DFT results

[DFT-PBE] monoclinic Mg5O6Zn (No. 10), uniaxially strained by -2.4% along [001]: unit-cell parameter a = 5.243 angstrom, b = 3.029 angstrom, lattice parameter c = 7.204 angstrom, ρ = 4.106 g/cm³, ⟨d_NN⟩ = 2.111 angstrom, minimum first-shell coordination distance d_min of Mg = 2.101 angstrom
[DFT (LDA)] HfTiO4 (I-4m2), +1.6% biaxial strain in the (001) plane: unit-cell parameter a = 3.912 angstrom, lattice parameter c = 9.746 angstrom, ρ = 6.466 g/cm³, ⟨d_NN⟩ = 1.968 angstrom, minimum first-shell coordination distance d_min of O = 1.942 angstrom, maximum distance from O to its first-shell neighbors = 2.104 angstrom [experimental value: unstrained HfTiO4 (Pbcn): density = 7.21 g/cm³]
[PBE+D3(BJ)] WMoS2Se2 (P3m1), +1% biaxial strain in the (0001) plane: unit-cell parameter a = 3.246 angstrom, lattice parameter c = 12.40 angstrom, ρ = 7.366 g/cm³, ⟨d_NN⟩ = 2.455 angstrom, minimum first-shell coordination distance d_min of W = 2.420 angstrom, maximum distance from W to its first-shell neighbors = 2.537 angstrom
[DFT-PBE] tetragonal Nb4NiSi (No. 124): unit-cell parameter a = 6.251 angstrom, lattice parameter c = 4.972 angstrom
[PBE+D3(BJ)] hexagonal GaInS2 (No. 187): unit-cell parameter a = 3.729 angstrom, lattice parameter c = 15.79 angstrom, ρ = 4.344 g/cm³, ⟨d_NN⟩ = 2.441 angstrom
[DFT-PBEsol] CdHgTe2 (P3m1): unit-cell parameter a = 4.596 angstrom, lattice parameter c = 7.533 angstrom, ρ = 6.848 g/cm³, ⟨d_NN⟩ = 2.816 angstrom, minimum first-shell coordination distance d_min of Hg = 2.819 angstrom, maximum distance from Hg to its first-shell neighbors = 2.825 angstrom
[DFT-PBE] cubic CuI2P2Ru2 (No. 216): unit-cell parameter a = 10.62 angstrom, ρ = 6.440 g/cm³, ⟨d_NN⟩ = 2.372 angstrom, minimum first-shell coordination distance d_min of P = 2.312 angstrom, maximum distance from P to its first-shell neighbors = 2.424 angstrom
[DFT-PBEsol] NbWO4 (Cmmm): unit-cell parameter a = 6.982 angstrom, b = 7.042 angstrom, lattice parameter c = 2.765 angstrom, ρ = 8.323 g/cm³, ⟨d_NN⟩ = 1.992 angstrom, minimum first-shell coordination distance d_min of O = 1.957 angstrom
[DFT (r2SCAN)] TiTa2NbN4 (P2/m), at 1.5 GPa: unit-cell parameter a = 5.323 angstrom, b = 3.080 angstrom, lattice parameter c = 5.370 angstrom, ρ = 11.16 g/cm³, ⟨d_NN⟩ = 2.166 angstrom, minimum first-shell coordination distance d_min of Ta = 2.152 angstrom
[DFT-PBEsol] B8NAs4Sb3 (P3m1): unit-cell parameter a = 3.428 angstrom, lattice parameter c = 22.57 angstrom, ρ = 5.533 g/cm³, ⟨d_NN⟩ = 2.033 angstrom
[DFT-PBEsol] monoclinic Al2Ga3InSb6 (No. 8), uniaxially strained by -1.6% along [010]: unit-cell parameter a = 22.88 angstrom, b = 4.317 angstrom, lattice parameter c = 7.632 angstrom, ρ = 5.192 g/cm³, ⟨d_NN⟩ = 2.657 angstrom, minimum first-shell coordination distance d_min of Sb = 2.621 angstrom
[rev-vdW-DF2] monoclinic Ge4S2SeTe (No. 6), ε_biax = +1% in the (001) plane (remark: doubtful): unit-cell parameter a = 4.523 angstrom, maximum distance from Te to its first-shell neighbors = 3.398 angstrom